Simulation summary

formula; space group; case; method; remark; result
orthorhombic GaIn₄Sb₄P; Imm2, No. 44; -; PBE+D3(BJ); -; density of states within about 0.4 eV of the Fermi energy 0.064 states/eV per atom
trigonal Pb₃STe₂; P-3m1, No. 164; -; PBE; -; "unit cell dimension a 4.505 Å; cell parameter along the c axis 11.05 Å; mass per unit volume 7.770 g/cc; mean nearest-neighbor separation 3.154 Å; closest atom–atom distance 3.052 Å"
monoclinic CoRuSi₂(100) surface; P2₁, No. 4; 13.8 Å film; LDA; -; total magnetic moment per atom 0.06 μ_B/atom
trigonal AlGaN₂; P3m1, No. 156; -; PBE; -; "unit cell dimension a 3.171 Å; cell parameter along the c axis 5.143 Å"
orthorhombic GeSc₂SeTe₃(010) surface; Imm2, No. 44; 5.7 Å film; r²SCAN; -; valence band maximum below the vacuum level 4.55 eV
W3MoSi8; Cmmm; (010) surface, 11.8 Å film; PBE; -; work function φ 4.47 eV
tetragonal WMoO₆; P4mm, No. 99; neutral W antisite on the Mo site (WMo), 32-atom cell, from the pure elements; PBE; doubtful: it includes the strain energy of another functional's geometry; E_f -0.94 eV
MgZn3O4; P3m1; (11-20) surface, 4.9 Å film; PBEsol+D3(BJ); -; valence band maximum below the vacuum level 5.76 eV
tetragonal Al₄CuRh; I422, No. 97; substitutional Au on the Rh site (AuRh), 1 in 4; rSCAN; doubtful: it includes the strain energy of another functional's geometry; substitution energy E_sub 1.69 eV
Al2Cu; Cmcm; -; r²SCAN+D4; -; density of states within about 0.4 eV of the Fermi energy 0.323 states/eV per atom
CaCdC2O6; P21/c; -; PBE; -; conduction-band effective mass 0.82 m₀
C54 TiGe2; Fddd; (100) surface, 3.7 Å film; LDA; -; density of states within about 0.2 eV of the Fermi energy 0.814 states/eV per atom
TiNiGe2; Pmn21; (100) surface, 5.8 Å film; PBEsol; -; "mean nearest-neighbor separation 2.478 Å; film thickness (nucleus to nucleus) 4.318 Å; closest atom–atom distance 2.349 Å"
cubic perovskite HfSrO₃; -; -; PET-MAD-S 1.6 (machine-learned potential); -; volume 13.9 A^3/atom
CdI2-type PtSe₂; -; -; LDA; doubtful: the average over energy may be far from the value at the Fermi level itself, and can even change the other way; density of states within about 0.4 eV of the Fermi energy 0.272 states/eV per atom
BaZrO3; I4/mcm; (100) surface, 6.0 Å film; r²SCAN; -; valence band maximum below the vacuum level 4.95 eV
orthorhombic PtRu₂(010) surface; Immm, No. 71; 7.6 Å film; PBE; -; work function φ 4.97 eV
orthorhombic AlGa₂As₃(010) surface; Imm2, No. 44; 12.2 Å film; revTPSS; doubtful: it includes the strain energy of another functional's geometry; specific surface energy 0.58 J/m²
orthorhombic WTiGe₂Si₂; F222, No. 22; -; PBEsol; without LO-TO splitting; highest-frequency Γ mode without LO–TO splitting 390 cm-1
trigonal Pt₃SnS₈; P-3m1, No. 164; two-dimensional (2D) nanosheet, 1 layer; PBE+D3(BJ); -; CBM depth below vacuum 4.83 eV
hexagonal MoWC₂(11-20) surface; P-6m2, No. 187; 5.8 Å film; PBEsol; -; density of states within about 0.2 eV of the Fermi energy 0.579 states/eV per atom
rhombohedral SnPbO₂(11-20) surface; R3m, No. 160; 7.6 Å film; HSE06@PBE; -; computed smallest direct gap 2.055 eV
orthorhombic Al₂W(100) surface; Cmmm, No. 65; 7.3 Å film; PBE; -; work function φ 4.46 eV
trigonal InAlGaP₃(11-20) surface; P3m1, No. 156; 9.9 Å film; PBEsol+D3(BJ); doubtful: it includes the strain energy of another functional's geometry; specific surface energy 1.05 J/m²